r2SCAN meta-GGA gives melt-quenched amorphous HfAlON (31.9 at.% Hf, 3.5 at.% Al, 55.5 at.% O and 9 at.% N) (remark: a learned potential made the glass) an ε<sub>s</sub> of 20.1.

r2SCAN+rVV10 gives melt-quenched amorphous zinc aluminum indium oxide (Al/(Zn+Al+In) = 0.31, In/(Zn+Al+In) = 0.05) (remark: a learned potential made the glass) a density of 4.695 g/cm³, a Young's modulus E of 99.8 GPa, a ⟨CN_cation⟩ of 4.25, an average bond length of 1.937 angstrom and an energy of formation from the elements of -2.13 eV atom⁻¹.

r2SCAN meta-GGA predicts that melt-quenched amorphous S-Ge-Sb (30 at.% Ge and 11 at.% Sb, balance S) (remark: a learned potential made the glass) has an ε<sub>s</sub> of 11.6.

r2SCAN meta-GGA gives melt-quenched amorphous HfAlON (29.4 at.% Hf, 6.5 at.% Al, 55.1 at.% O and 9 at.% N) (remark: a learned potential made the glass) an ε<sub>s</sub> of 19.0.

a learned potential gives melt-quenched amorphous SiAlYTiON (21.1 at.% Si, 11.1 at.% Al, 5.6 at.% Y, 2 at.% Ti, 38.6 at.% O and 21.7 at.% N) a density of 3.217 g/cm³, a total atom concentration of 80.66 atoms/nm³ and a ⟨CN_cation⟩ of 4.47.

r2SCAN+rVV10 predicts that melt-quenched amorphous SiMgON (35.1 at.% Si, 8.2 at.% Mg, 13 at.% O and 43.6 at.% N) (remark: a learned potential made the glass) has a density of 2.932 g/cm³, a Young's modulus E of 201 GPa, a ⟨CN_cation⟩ of 4.09, an average bond length of 1.802 angstrom and an energy of formation from the elements of -1.50 eV atom⁻¹.

r2SCAN with HSE06's shift predicts that amorphous Ge28Si23Se49 (remark: a learned potential made the glass) has a real part of the refractive index at 1550 nm of 2.898.

r2SCAN with HSE06's shift gives melt-quenched amorphous Se-Ge-As (15 at.% Ge and 7 at.% As, balance Se) (remark: a learned potential made the glass) a real part of the refractive index at 1550 nm of 2.522.